{"formula": "initially bare cubic TaN(100), then modified (N replaced by O: 5.2 per nm²)", "case": "recoil ejection of O from the surface, outermost O atom with 2 O-Ta bonds to the surface, 9.127 eV recoil along the outward surface normal, 0.77 nm² cell, 0 K, single trajectory", "xc": "r2SCAN molecular dynamics", "maximum force opposing ejection of the O atom [eV/Å]": 5.97, "oxygen height increase Δh at peak force [Å]": 0.71, "zenith angle of the direction of travel as the ejected O clears the surface [°]": 30, "surface-parallel component of the O kinetic energy at escape [eV]": 0.24, "slab kinetic energy as the O atom clears the surface [eV]": 0.47, "greatest atomic displacement in the substrate at the instant the recoiling O escapes [Å]": 0.18}